Simulation summary

monoclinic Cu2CdGeTe2S2 (#5) by HSE06 => computed smallest direct gap 1.04 eV, computed band gap with SOC 0.96 eV